{"compound": "first transition state in the aqueous cleavage of the Ge-O bond of Ge(GeH3)3-OGeH3 (a cluster model of germanium's native oxide) by OH⁻", "system": "3 further explicit waters, etchant at 1 mol/L, associative path; at this point: Ge-O forms and H transfer", "method": "ωB97M-V/SMD//B3LYP-D4", "Ge-O Wiberg bond order (bond to the leaving group)": 0.67, "intrinsic atomic orbital charge on the central Ge [e]": 0.45, "intrinsic atomic orbital charge on the leaving O [e]": -0.97, "Ge-O Wiberg bond order (forming bond)": 0.09}
{"compound": "second intermediate in the aqueous cleavage of the Ge-O bond of Ge(OH)3-OSiH3 (a cluster model of SiGe's oxide) by HF2⁻ with NH4⁺", "system": "3 further explicit waters, etchant at 1 mol/L, its parts already together, associative path; at this point: adduct", "method": "ωB97M-V/SMD//B3LYP-D4", "Ge-O Wiberg bond order (bond to the leaving group)": 0.32, "intrinsic atomic orbital charge on the central Ge [e]": 1.77, "intrinsic atomic orbital charge on the leaving O [e]": -0.84, "Ge-F Wiberg bond order (new bond)": 0.52}
{"compound": "first reaction intermediate formed when HF breaks the Ge-O bond of Ge(OH)F2-OGe(OH)3 (a model cluster for GeO2) in water", "system": "3 further explicit waters, etchant at 1 mol/L, associative path; at this point: adduct", "method": "ωB97M-V/SMD//B3LYP-D4", "Ge-O Wiberg bond order (bond to the leaving group)": 0.71, "intrinsic atomic orbital charge on the central Ge [e]": 1.86, "intrinsic atomic orbital charge on the leaving O [e]": -0.93}
{"compound": "second transition state in the aqueous cleavage of the Ge-O bond of Ge(OH)3-OGe(OH)3 (a cluster model of GeO2) by HO2⁻ (keeping its O-O bond)", "system": "3 further explicit waters, etchant at 1 mol/L, associative path; at this point: Ge-O breaks", "method": "ωB97M-V/SMD//B3LYP-D4", "Ge-O Wiberg bond order (bond to the leaving group)": 0.13, "intrinsic atomic orbital charge on the central Ge [e]": 1.73, "intrinsic atomic orbital charge on the leaving O [e]": -0.96}
{"compound": "first transition state in the aqueous cleavage of the Ge-O bond of Ge(OH)3-OSi(OH)3 (a cluster model of SiGe's oxide) by OH⁻", "system": "3 further explicit waters, etchant at 1 mol/L, associative path; at this point: Ge-O forms and H transfer", "method": "ωB97M-V/SMD//B3LYP-D4", "Ge-O Wiberg bond order (bond to the leaving group)": 0.67, "intrinsic atomic orbital charge on the central Ge [e]": 1.72, "intrinsic atomic orbital charge on the leaving O [e]": -1.01, "Ge-O Wiberg bond order (forming bond)": 0.39}
{"compound": "fourth transition state in the aqueous cleavage of the Ge-O bond of GeF3-OSiH3 (a cluster model of SiGe's oxide) by HCl", "system": "3 further explicit waters, etchant at 1 mol/L, its parts already together, associative path; at this point: H transfer", "method": "ωB97M-V/SMD//B3LYP-D4", "Ge-O Wiberg bond order (bond to the leaving group)": 0.34, "intrinsic atomic orbital charge on the central Ge [e]": 1.68, "intrinsic atomic orbital charge on the leaving O [e]": -0.79}
{"compound": "first transition state in the aqueous cleavage of the Ge-O bond of Ge(OH)3-OH by HF", "system": "3 further explicit waters, etchant at 1 mol/L, associative path; at this point: Ge-F forms and 2 H transfers", "method": "ωB97M-V/SMD//B3LYP-D4", "Ge-O Wiberg bond order (bond to the leaving group)": 0.74, "intrinsic atomic orbital charge on the central Ge [e]": 1.76, "intrinsic atomic orbital charge on the leaving O [e]": -0.89, "Ge-F Wiberg bond order (forming bond)": 0.16}
{"compound": "intermediate 2 of the aqueous GeCl(OH)2-OGeH3 + HCl reaction (Ge-O bond breaking, cluster model of GeO2)", "system": "3 further explicit waters, etchant at 1 mol/L, its parts already together, associative path; at this point: adduct", "method": "ωB97M-V/SMD//B3LYP-D4", "Ge-O Wiberg bond order (bond to the leaving group)": 0.45, "intrinsic atomic orbital charge on the central Ge [e]": 1.45, "intrinsic atomic orbital charge on the leaving O [e]": -0.78}